DFT results

compound  space group  system  method  remark  result
ScVSi2  Pmc21  +4.5% [001] uniaxial strain  WC  -  density of states within about 0.2 eV of the Fermi level 0.428 states/eV per atom
LuCoMnO4  R3m  -4.5% biaxial strain in the (0001) plane, other dimensions held  WC  -  density of states within about 0.2 eV of the Fermi level 0.365 states/eV per atom; spin polarisation near the Fermi level -78.17 %; largest spin moment on one atom 3.402 μB
RhTe2  P-3m1  constrained to the NiTe2 lattice  LDA  -  density of states within about 0.2 eV of the Fermi level 0.502 states/eV per atom; mean Fermi velocity 7.256 10⁵ m/s
Ru3SiGe4  P3m1  -  GGA-PBEsol  -  density of states within about 0.2 eV of the Fermi level 0.706 states/eV per atom
ordered Hf0.75Ti0.25C  P4/mmm  -  GGA-PBEsol  -  density of states within about 0.2 eV of the Fermi level 0.145 states/eV per atom
alpha-WSi2  -  -  r²SCAN  -  density of states within about 0.2 eV of the Fermi level 0.071 states/eV per atom
ordered Sn0.2Ge0.4Si0.4  R3m  (0001) in-plane biaxial strain of -3.6%, no out-of-plane cell relaxation  WC  -  density of states within about 0.2 eV of the Fermi level 0.213 states/eV per atom
BiSe  P63/mmc  -  r²SCAN  doubtful  density of states within about 0.2 eV of the Fermi level 0.532 states/eV per atom; mean Fermi velocity 6.927 10⁵ m/s